DFT results

Q: What does r²SCAN+U give for U2AmO6 (space group P2, #3)?
A: The magnetic moment is 1.0 μB/atom.

Q: What does DFT-r2SCAN give for SmPS4 (space group I41/acd, #142)?
A: The formation energy is -1.3 eV/atom.